DFT results

crystal; space group; system; functional; volume per atom [A^3/atom]
BaTi2ZrO6; R32; at 6 GPa; PET-OMat-S (machine-learned potential); 12.1